Simulation summary

Q: What does DD-r2SCANH with spin-orbit coupling give for CuAu-ordered AlGaN2?
A: The DD-r²SCANH Eg(min. direct) − Eg(fundamental) is 0.00 eV.

Task: estimate the DD-r2SCANH with spin-orbit coupling result for AgAs2GaK2 (Ibam).
Answer: DD-r²SCANH Eg(min. direct) − Eg(fundamental) 0.00 eV

Task: estimate the DD-r2SCANH with spin-orbit coupling result for cubic yttria (Ia-3).
Answer: DD-r²SCANH Eg(min. direct) − Eg(fundamental) 0.03 eV

Task: estimate the DD-r2SCANH with spin-orbit coupling result for ZrTiO4 (I41/a).
Answer: DD-r²SCANH Eg(min. direct) − Eg(fundamental) 0.15 eV

Task: estimate the DD-r2SCANH with spin-orbit coupling result for Hf2TiO6 (Pbcn).
Answer: DD-r²SCANH Eg(min. direct) − Eg(fundamental) 0.01 eV

Q: What does DD-r2SCANH with spin-orbit coupling give for BaFSbSe2 (P2_1)?
A: The DD-r²SCANH Eg(min. direct) − Eg(fundamental) is 0.09 eV.

Q: What does DD-r2SCANH give for Al3Si9O3N13 (P63/m)?
A: The DD-r²SCANH Eg(min. direct) − Eg(fundamental) is 0.00 eV.

Task: estimate the DD-r2SCANH with spin-orbit coupling result for half-Heusler FeTeZr.
Answer: DD-r²SCANH Eg(min. direct) − Eg(fundamental) 0.62 eV